Simulation summary

## H_i in amorphous InGaZnO4 with a low mass density of 4.75 g/cm³, mean value for oxygen sites that each bond to 3 gallium atoms
DFT-r2SCAN results
remark: a learned potential made the glass; not checked against measurements
E − ⟨E⟩ over O sites at q = +1: 0.17 eV